Simulation summary

Task: estimate the LDA result for Ba2CaTi3O9 [P-3m1] (remark: doubtful: it includes the strain energy of another functional's geometry).
Answer: formation enthalpy -3.5 eV per atom

Task: estimate the SevenNet-l3i5 (machine-learned potential) result for Li2ClBr [P3m1].
Answer: formation enthalpy -1.7 eV per atom

Task: estimate the PET-OMat-S (machine-learned potential) result for InAuSb2 [R3m].
Answer: formation enthalpy 0.0 eV per atom

Q: What does PBEsol give for Cs2PbSnI6 [P4/m]?
A: The formation enthalpy is -1.2 eV per atom.

Task: estimate the rev-vdW-DF2 result for In5Al2N7 [C2] (remark: doubtful: it includes the strain energy of another functional's geometry).
Answer: formation enthalpy -0.4 eV per atom

Q: What does PBE give for Ti6CP5 [P2/m] (remark: doubtful: it includes the strain energy of another functional's geometry)?
A: The formation enthalpy is -1.1 eV per atom.

Q: What does vdW-DF-cx give for NaAu3Se2 [P-3m1]?
A: The formation enthalpy is -0.1 eV per atom.

Measurements on Ca2SiO4 (phase not stated) find a formation enthalpy of -2328.4 kJ/mol (298 K).
Q: What does LDA give for calcium orthosilicate [P6_3mc] (remark: doubtful: it includes the strain energy of another functional's geometry)?
A: The formation enthalpy is -3.2 eV per atom.